Simulation summary

rhombohedral SnIn₂BaO₆ (space group R-3) by PBEsol (remark: without LO-TO splitting) → highest-frequency Γ mode without LO–TO splitting 546 cm^-1
Cd3SbCl3 (space group Pm-3m) by PBEsol (remark: without LO-TO splitting) → highest-frequency Γ mode without LO–TO splitting 178 cm^-1
cubic Cu₄IrW (space group F-43m) by PBEsol (remark: without LO-TO splitting) → highest-frequency Γ mode without LO–TO splitting 424 cm^-1
orthorhombic VMo₃ (space group Cmcm) by PET-OMat-S (machine-learned potential) (remark: without LO-TO splitting) → highest-frequency Γ mode without LO–TO splitting 289 cm^-1
tetragonal Ni₉CoMn₂ (space group P4/mmm) by MEAM (force field) (remark: without LO-TO splitting) → highest-frequency Γ mode without LO–TO splitting 318 cm^-1
tetragonal W₇Ta (space group I4/mmm) by PBEsol (remark: without LO-TO splitting) → highest-frequency Γ mode without LO–TO splitting 212 cm^-1
tetragonal Co₂ZrY (space group P4/mmm) by r²SCAN (remark: without LO-TO splitting) → highest-frequency Γ mode without LO–TO splitting 226 cm^-1
orthorhombic Ga₂BaSe₂Te₂ (space group Cccm) by HISS (remark: without LO-TO splitting) → highest-frequency Γ mode without LO–TO splitting 277 cm^-1
PbHg5Se6 (space group C2/m) by BEEF-vdW (remark: without LO-TO splitting) → highest-frequency Γ mode without LO–TO splitting 176 cm^-1
cubic Cr₇CaO₁₂ (space group Im-3) by SevenNet-0 (machine-learned potential) (remark: without LO-TO splitting) → highest-frequency Γ mode without LO–TO splitting 487 cm^-1
hexagonal NiCrGe (space group P6₃/mmc) by PET-OMat-S (machine-learned potential) (remark: not the ground state; without LO-TO splitting) → highest-frequency Γ mode without LO–TO splitting 293 cm^-1
tetragonal Pd₂Pt₇Cu₅W₂ (space group I-42m) by EAM (force field) (remark: without LO-TO splitting) → highest-frequency Γ mode without LO–TO splitting 216 cm^-1